Computed values

NiCl$_{2}$(10$\bar{1}$4), reaction Ni(N2H4)* + N2H4(g) → Ni(N2H4)2* at a top Ni atom (originally bonded to 5 Cl), 1.44 nm² surface cell
functional: ωB97M-V//r2SCAN+rVV10
remark: not checked against measurements
energy change on ligand uptake: -1.72 eV

Sc-doped wurtzite AlN with Sc on 41.7% of cation sites, filling adjacent (0001) planes one after another, relaxed lattice, Al$_{28}$Sc$_{20}$N$_{48}$ simulation cell
functional: hybrid DFT (HSE06)
remark: the same calculation in r2SCAN+rVV10 missed its lab check
high-frequency relative permittivity ε$_{∞}$ perpendicular to c: 4.93
extraordinary component of the high-frequency dielectric tensor, E ∥ c: 4.94

amorphous InGaZnO$_{4}$ with a surface OH density of 6.9 nm⁻², C atom (in C5H8InO3; bonded to O and 2 C; one of 2 alike) of the adsorbed product of the step O-In(acac)2* + H2O → O-In(OH)(acac)* + Hacac (earlier: In(acac)3 binds at O-H and loses acac as Hacac), θ = 0.86 nm⁻²
functional: r2SCAN ΔSCF on r2SCAN+rVV10 geometries
remark: its lab check passed, but had no case like this; one small patch, and a learned potential made the glass; the surface is metastable, as it has a lower form; the product may have lower forms
binding energy E$_{b}$ of the carbon 1s level with respect to the vacuum level of the surface without adsorbates (calibrated to one measured line): 291.74 eV

polar orthorhombic (Pca21) ZrO2 with Al on 6.25% of the cation sites and F on 3.12% of the anion sites, stress-free, one quasi-random Zr30Al2O62F2 cell
functional: r2SCAN+rVV10
average Bader charge of Al: 2.60 e
average Bader charge of Zr: 2.69 e
average Bader charge of O: -1.36 e
average Bader charge of F: -0.84 e

wurtzite GaN (P63mc), Si on Ga's site next to a vacancy of N, net spin 0 μB at charge +2 and 1 μB at charge +1
functional: hybrid DFT (HSE06)
remark: the pair isn't bound at some charges
ε(+2/+1) − E$_{v}$: 2.30 eV
E$_{c}$ − ε(+2/+1): 0.92 eV

amorphous In-Ga-Zn oxide (In:Ga:Zn = 2:3:1), O atom (bonded to 1 In and 2 Ga; 3.72 Å from the defect) at an O vacancy holding one H (charge +1; as H on metal; the missing O was bonded to 1 In and 2 Ga; nearest metals Ga at 1.8 Å, In at 2.2 Å, Ga at 2.9 Å, Ga at 3.4 Å and Ga at 3.6 Å)
functional: HSE06 on r2SCAN geometries
remark: such values missed their lab check; a learned potential made the glass; includes a lasting rearrangement of the glass
¹⁷O C_Q: 5.10 MHz

substrate-free HfO$_{2}$ film with a thickness of 8 cation layers, cut parallel to the (011) plane of the polar Pca21 crystal, polar axis [001], H$_{2}$O-covered surfaces (2 H$_{2}$O/37 Å² each)
functional: r2SCAN+rVV10
remark: not checked against measurements
ratio of mid-film to bulk polar displacement along the bulk polar direction: 67 %
abs. IP polar displacement, cations vs. anions, film center: 0.200 angstrom
cation off-centring towards the positive face, measured relative to the anions at the film centre: 0.073 angstrom

the gas-phase dissociative ionization e⁻ + GaH3(NMe3) → GaH2(NMe3) + H⁺ + 2 e⁻
functional: B2GP-PLYP-D3(BJ)//ωB97X-D3(BJ)
remark: not checked against measurements
thermodynamic threshold energy at 0 K: 17.09 eV

ruthenium monosilicide (Pm$\bar{3}$m), tensile loading in the [110] direction, uniaxial stress state
functional: DFT (r2SCAN)
remark: past the first instability in r2SCAN
transverse strain perpendicular to the loading direction and to [001] at 22.5% tensile strain: -6.5 %
transverse strain perpendicular to the loading direction and to [001] at 25% tensile strain: -6.9 %
transverse strain perpendicular to the loading direction and to [001] at 27.5% tensile strain: -7.2 %
transverse strain perpendicular to the loading direction and to [001] at 30% tensile strain: -7.5 %

gaseous SiF2(OtBu), name: (tert-butoxo)difluorosilicon
functional: binary-encounter-Bethe (BEB) theory on Hartree-Fock orbitals with an ωB97M-V threshold
remark: not checked against measurements
maximum total electron-impact ionization cross section: 15.2 Å²
electron energy E$_{max}$ at peak ionization cross section: 88 eV

α-cristobalite SiO2(101) with 4.9 single silanols per nm², band of the antisymmetric C-H stretch of CH3 bonded to C (2 modes per cell) at the reacting site after the step O-H* + Si(nPr)Cl3 → O-Si(nPr)Cl2* + HCl, 1.6 nm² cell
functional: rev-vdW-DF2
remark: not checked against measurements; the product may have lower forms
infrared intensity per cell for polarization perpendicular to the surface: 19 km/mol

an adlayer of SiH3 on Si-terminated C49-TiSi2(021) (axes a < c < b), 1.36 nm² cell
functional: optB88-vdW//rev-vdW-DF2
remark: not checked against measurements; at best metastable in rev-vdW-DF2
mean energy of formation per adsorbate from SiH$_{4}$(g) and H$_{2}$(g) at 7.4 per nm²: -0.43 eV

an O vacancy near the interface of amorphous SiO2 on amorphous InGaZnO4, 2.2 Å into the amorphous InGaZnO4 from interface 2, total charge 0, reaction: the O vacancy + H2 → 2 H on its cations
functional: r2SCAN+rVV10
remark: one path at one site in one model; an end point may not be fully relaxed; not checked against measurements
E$_{IS}$ − E(site⁰) − E(H$_{2}$, gas): 0.49 eV
ΔE$_{TS}$ vs. neutral site + H$_{2}$(g): 1.37 eV

h-BN-like AlN with 25% Sc substitution on the cation sublattice, layers constrained to be planar, lattice-matched in plane to wurtzite (0001), biaxially strained by -2%, one SQS supercell (Al$_{36}$Sc$_{12}$N$_{48}$)
functional: r2SCAN+rVV10
average Bader charge of Al: 2.52 e
average Bader charge of Sc: 1.84 e
average Bader charge of N: -2.35 e

monolayer MoS2, after replacing 0.7 S per nm² by O, 1.40 nm² cell
functional: r2SCAN+rVV10
initial-state mean Bader charge of the surface molybdenum atoms that go on to bond 1 added O: 1.33 e
q_Mo from Bader analysis, averaged over surface Mo with 1 bonded added O, after modification: 1.46 e
average backbond length to S before the modification for surface Mo bound to 1 of the added O (intact backbonds only): 2.404 angstrom
post-modification average Mo–S back-bond distance (unbroken bonds) at surface Mo sites with 1 added O: 2.403 angstrom

zinc-blende SiGe, Cu on the Si site, an ordered alloy, charge -2, spin 1/2, about Cs symmetry, nucleus: Cu with 4 Ge at 2.32 to 2.36 Å, part of the defect, 2.36 Å from the atom with the most spin
functional: PBEsol on HSE06 geometries
remark: transition-metal guests' couplings missed their lab check; the orbital term is left out, and may be large
anisotropic part (A∥ − A$_{iso}$)/2 of the ⁶³Cu hyperfine interaction: 39.1 MHz